the elementary step Co(CH$_{3}$CH(CH$_{3}$)NCHCNCH(CH$_{3}$)CH$_{3}$)(ads) → Co(ads) + CH$_{3}$CH(CH$_{3}$)NCHCNCH(CH$_{3}$)CH$_{3}$(ads) on the mixed Co/Si-terminated CoSi$_{2}$(110) surface was studied in rev-vdW-DF2 (remark: an earlier saddle may be higher), where its breaking Co-N bond distance at the TS equals 2.53 Å, its TS imaginary mode frequency with a frozen slab (absolute value) equals 48 cm-1, its Bader charge on the adsorbate in the transition state (net) equals -1.45 e and its ZPE correction to the forward barrier equals 0.00 eV.